DFT results

tetragonal CaCoF₆Ni (110) surface [P4₂nm], terminated by 2 F, with F beneath / r²SCAN+U / on-site magnetic moment μ of the outermost Ni atoms 1.72 Bohr magnetons / on-site magnetic moment μ of the outermost Co atoms 2.58 Bohr magnetons